Simulation summary

hydroxylated monoclinic ZrO2(-111), with 4.5 bridging OH per nm², reaction HfCl4 → HfCl3* + Cl*, 1.33 nm² cell by rev-vdW-DF2//r2SCAN+rVV10 (remark: r2SCAN+rVV10 missed its lab check on barriers; an unconfirmed saddle; includes a rearrangement of the surface; the saddle may be that of another motion) => activation barrier (from the adsorbed state) 1.26 eV
OH-functionalized amorphous SiO2 at 4.1 OH/nm², etch step (*O)SiF3 + H2(g) → *OH + SiHF3(g) (H2 breaking the last Si-O back bond; once the site has reacted with 2 HF), scission of the 1.60 Å bond at the Si with starting bonds Si-F 1.56, 1.57, 1.57 Å and Si-O 1.60 Å, in-plane cell area 1.45 nm² by HSE06-D3(BJ)//r2SCAN+rVV10 (remark: r2SCAN+rVV10 missed its lab check on barriers; one patch of a glass that a learned potential made; one site of one small amorphous model; the surface is metastable, as it has a lower form) => activation barrier (from the adsorbed state) 2.39 eV, transition-state energy (relative to the separated reactants) 2.29 eV, reverse barrier (from the adsorbed products) 1.52 eV
a-HfO2 with an OH site density of 6.7 sites/nm², reaction Hf(NEtMe)4 → HfC12H32N4(H)* (in which the surface's O-H bond parts, with what it took from the surface in brackets; Hf(NEtMe)4 = tetrakis(ethylmethylamido)hafnium) at a full inhibitor layer of bis(dimethylamino)dimethylsilane (bound by SiMe2(NMe2)2 + H* → SiC4H12N* + C2H7N; 1.7 per nm²), less one molecule per cell,, simulation cell cross-section 1.19 nm² by r2SCAN+rVV10 (remark: not checked against measurements; crowded by its periodic images; one patch of a glass that a learned potential made) => activation barrier (from the adsorbed state) 0.07 eV
GaN(0001) 2×2 (N adatoms, H-covered), reaction GeH4(g) + H* → GeH3* + H2(g) (exchange with a surface group; the molecule's H atom bonds to the surface group's H atom, and the rest of the molecule stays on the surface) at a surface N adatom, periodic surface cell, 1.05 nm² by r2SCAN+rVV10 (remark: not checked against measurements) => activation barrier (from the adsorbed state) 1.77 eV, transition-state energy (relative to the separated reactants) 1.48 eV, reverse barrier (from an intermediate) 2.57 eV, overall barrier (largest rise from any state to a later one, desorption included) 1.77 eV
β-Si3N4(0001) with 6.0 OH and 6.0 NH per nm², carrying the product of O-H* + MoOF4 → O-MoOF3* + HF, reaction MoOF3* + H2 → MoHOF2* + HF, simulation cell cross-section 1.50 nm² by optB88-vdW//r2SCAN+rVV10 (remark: not checked against measurements; the precursor's own reaction is doubtful; the slab has a lower form) => activation barrier (from the adsorbed state) 1.61 eV, transition-state energy (relative to the separated reactants) 1.49 eV, reaction energy (from the separated reactants to the adsorbed products) 0.86 eV, reaction energy (from the separated reactants to the separated products) 1.51 eV, reaction energy (from the separated reactants to the separated products, with the surface annealed) 1.45 eV, desorption energy of the gaseous product 0.65 eV
H-terminated Si0.5Ge0.5(100)-(2×1) with one H per dimer atom, reaction Si-H* + HfCl4 → Si-HfCl3* + HCl (ligand exchange on a hydrogen-ended surface), periodic surface cell, 1.22 nm² by ωB97M-V//r2SCAN+rVV10 (remark: not checked against measurements; one random arrangement of the alloy) => activation barrier (from the adsorbed state) 1.81 eV, transition-state energy (relative to the separated reactants) 1.24 eV, reverse barrier (from the adsorbed products) 0.26 eV, overall barrier (largest rise from any state to a later one, desorption included) 1.95 eV
Si(100)-(2×1), with one H on each dimer atom, reaction Si-H* + ZrCp(NMe2)3 → Si-Zr(C5H5)(NMe2)2* + HNMe2 (ligand exchange on a hydrogen-ended surface), 1.18 nm² cell by ωB97M-V//r2SCAN+rVV10 (remark: not checked against measurements; a lower path may exist) => activation barrier (from the adsorbed state) 0.76 eV, transition-state energy (relative to the separated reactants) -0.05 eV, reverse barrier (from the adsorbed products) 0.81 eV, overall barrier (largest rise from any state to a later one, desorption included) 0.76 eV
otherwise H-passivated 4H-SiC(11-20), reaction CH3* → CH2* + H* (decomposition of an adsorbed fragment; the group's H moves to a surface C atom that is bonded to its site) at two bonded surface atoms (Si-CH3 and bare C), periodic surface cell, 1.07 nm² by HSE06-D3(BJ)//r2SCAN+rVV10 (remark: r2SCAN+rVV10 missed its lab check on barriers) => activation barrier 1.92 eV, reverse barrier 1.91 eV
H-terminated Ge(110) (one H per surface Ge atom), etch step (*Ge)(*GeH)2GeH + H2O(g) + H2O(g) → (*Ge)(*GeH)GeH(OH) + *GeH2 + H2O(g) (H2O breaking the Ge-Ge chain bond, with a second H2O as the proton's relay), supercell cross-section 1.36 nm² by HSE06-D3(BJ)//r2SCAN+rVV10 with a ωB97M-V cluster correction (remark: r2SCAN+rVV10 missed its lab check on barriers) => activation barrier (from the adsorbed state) 2.23 eV, transition-state energy (relative to the separated reactants) 1.74 eV, reverse barrier (from the adsorbed products) 1.10 eV
bare Cu(111) surface, reaction FC6H4NH2 → C6H5FN* + H* (by C-H scission), simulation cell cross-section 0.88 nm² by RPBE//r2SCAN+rVV10 (remark: r2SCAN+rVV10 missed its lab check on barriers) => activation barrier (from the adsorbed state) 1.38 eV, transition-state energy (relative to the separated reactants) 1.81 eV
bare Mo(110) surface, reaction C4H10N* → C4H8 + NH2* at a full inhibitor layer of butylamine (bound by BuNH2 → C4H10N* + ½ H2; 5.9 per nm²), simulation cell cross-section 1.54 nm² by optB88-vdW//r2SCAN+rVV10 (remark: r2SCAN+rVV10 missed its lab check on layers' densities and losses; a lower path may exist) => activation barrier 1.57 eV
bare Ru(0001) surface, reaction C5H7O2* + H2O → Hacac + OH* at a full inhibitor layer of acetylacetone (enol) (bound by Hacac → C5H7O2* + ½ H2; 2.5 per nm²), simulation cell cross-section 1.57 nm² by RPBE//r2SCAN+rVV10 (remark: r2SCAN+rVV10 missed its lab check on layers' densities and losses; a higher saddle may lie on the way) => activation barrier (from the adsorbed state) 0.50 eV, transition-state energy (relative to the separated reactants) 0.82 eV
bare W(110) surface, reaction CF3COOH → C2OF3* + O* + H* (in which further bonds part too), simulation cell cross-section 1.13 nm² by r2SCAN+rVV10 (remark: this method missed its lab check on barriers) => activation barrier (from the adsorbed state) 0.64 eV, transition-state energy (relative to the separated reactants) -1.86 eV